When a two-dimensional (2D) nanosheet of Sn2ZnO3 [No. 31] (2 layers thick) is calculated with HSE06+D3(BJ), the ionization potential is 5.37 eV. When Hg3SeTe2(010) [No. 44] (film thickness 6.8 Å) is calculated with PBEsol, the ionization potential is 5.01 eV. We ran HISS on RbAu2AsS4(010) [No. 23] (film thickness 11.8 Å) and found that its ionization potential is 6.60 eV. We ran PBEsol on the (11-20) surface of YAlCO [R-3m] (5.2 Å film) and found that its ionization potential is 3.38 eV. We ran LDA on a sheet of PbSnTe2 [Amm2] (3 layers) (remark: doubtful) and found that its ionization potential is 3.86 eV. When the (100) surface of BaS3 [Aea2] (3.4 Å film) is calculated with LDA, the ionization potential is 4.30 eV. When the (10-10) surface of Cs2LaAgI6 [P-3m1] (21.7 Å film) is calculated with HSE06, the ionization potential is 5.74 eV. We ran HSE06+D3 on a two-dimensional (2D) nanosheet of In3Ga3SeTe5 [No. 8] (1-layer) (remark: doubtful) and found that its ionization potential is 5.50 eV. We ran HSE12 on Pb2Sn2SeTe3(10-10) [No. 166] (film thickness 5.1 Å) and found that its ionization potential is 4.81 eV. We ran LDA on a (100) film of K2CdGeSe4 (about 8 Å thick (on the ordered crystal's own axes), with S for the outermost Se) and found that its ionization potential is 5.77 eV. We ran rVV10 on a two-dimensional (2D) nanosheet of bismuth sulfobromide [No. 11] (3 layers thick) and found that its ionization potential is 6.56 eV. We ran LDA on a two-dimensional (2D) nanosheet of BiInTe3 [No. 11] (2 layers thick) and found that its ionization potential is 5.25 eV. When a two-dimensional (2D) nanosheet of HfPt3Se8 [No. 12] (1-layer) is calculated with rVV10, the ionization potential is 5.45 eV. When H2InPO5(001) [No. 2] (film thickness 13.0 Å) is calculated with HISS, the ionization potential is 9.13 eV. When RbKMgH4(100) [No. 107] (film thickness 4.1 Å) is calculated with r2SCAN, the ionization potential is 3.73 eV. When Rb2NiBr4Cl2(101) [No. 139] (film thickness 5.8 Å) is calculated with r2SCAN+rVV10, the ionization potential is 6.22 eV. We ran HSE06 on Y2Sc2CSn2(001) [No. 139] (film thickness 15.5 Å) (remark: doubtful: the run may have ended in a false, metastable or unconverged electronic or spin state) and found that its ionization potential is 3.30 eV. We ran SG4 on IrPTe(001) [No. 198] (film thickness 12.0 Å) and found that its ionization potential is 4.82 eV. When ordered Cd0.5Hg0.5S(10-10) [No. 166] (film thickness 7.1 Å) is calculated with PBEsol, the ionization potential is 5.02 eV. When a sheet of ZnSbI [Cmcm] (2 layers) is calculated with r2SCAN+rVV10, the ionization potential is 4.97 eV. We ran optB88-vdW on the (010) surface of ZnInNO [Pmc21] (17.4 Å film) and found that its ionization potential is 5.65 eV. We ran HSE06 on CsInBr3(110) [No. 225] (film thickness 8.0 Å) and found that its ionization potential is 6.28 eV. When the (11-20) surface of Al4PAsSb2 [P3m1] (8.3 Å film) is calculated with optB88-vdW, the ionization potential is 5.21 eV. When RbMgAgTe2(100) [No. 119] (film thickness 13.4 Å) is calculated with LDA, the ionization potential is 4.59 eV. We ran r2SCAN+D3(BJ) on a two-dimensional (2D) nanosheet of ordered Cd0.5Hg0.5Te [No. 14] (1-layer) and found that its ionization potential is 5.64 eV. We ran PBEsol on the (100) surface of scheelite-type CsTcO4 [I41/a] (9.0 Å film) and found that its ionization potential is 7.31 eV. We ran HSE12 on lutetium oxyselenide(11-20) [No. 164] (film thickness 5.6 Å) and found that its ionization potential is 4.96 eV. When a two-dimensional (2D) nanosheet of PtSSe is calculated with HSE06 (remark: doubtful), the ionization potential is 6.27 eV. When the (100) surface of MgGa2GeN4 [I-42m] (4.6 Å film) is calculated with HSE06, the ionization potential is 6.16 eV. We ran LDA on Ga2GeTe(110) [No. 122] (film thickness 12.6 Å) and found that its ionization potential is 4.78 eV. We ran r2SCAN+rVV10 on La2LuScO6(11-20) [No. 156] (film thickness 7.4 Å) and found that its ionization potential is 4.34 eV. We ran PBEsol on mercury sulfide(110) [No. 136] (film thickness 12.7 Å) and found that its ionization potential is 5.59 eV. When HgS (phase not stated) is measured, the ionisation energy is 5.9 eV (photoelectric threshold).